HSE06@PBE gives K2NaGaP2 (space group Ibam) (-3% uniaxial strain along [010]) a calculated Eg^dir of 2.084 eV.
HSEsol gives SiGe (space group P3m1) a calculated Eg^dir of 1.497 eV.